## CdZnS2 (R3m), -1.6% uniaxial strain along [0001]
Stillinger-Weber (force field) results
volume: 22.0 Å³/atom